| formula | system | method | remark | ¹⁷O HFC principal value Aii (lowest in magnitude) [MHz] | oxygen-17 hyperfine interaction tensor eigenvalue with the middle absolute value [MHz] | ¹⁷O A-tensor eigenvalue of largest magnitude [MHz] | A_iso^core(¹⁷O) [MHz] |
|---|---|---|---|---|---|---|---|
| ferroelectric orthorhombic hafnium oxide | Al substitutional on Hf adjacent to an interstitial H atom, charge -1, spin 1/2, about C1 symmetry, nucleus: O with 4 Hf at 2.10 to 2.27 Å, 2.27 Å from the atom with the most spin | HSE | this charge is never the stable one; the electron may be partly the host's own | -6.34 | -6.89 | -27.1 | 4.47 |